Calculated properties

crystal	space group	method	remark	formation energy referenced to the I4̄3m phases of K₃WS₄ and Rb₃WS₄ [meV per atom]
Rb₂KWS₄	No. 121	DFT (r2SCAN)	doubtful: the cell and its end members may not have kept one structure	0.371